Computed values

[r2SCAN] Nb2MoReSe8 in P3m1, trigonal, -3% biaxial strain parallel to (0001), zero out-of-plane strain: density of electronic states g(E) within roughly 0.4 eV on either side of the Fermi level = 0.545 states/eV per atom
[r2SCAN+D3(BJ)] C13H16Ru in P-1, triclinic, at 4 GPa: lowest zone-centre optic mode frequency (negative when imaginary) = 61.46 cm^-1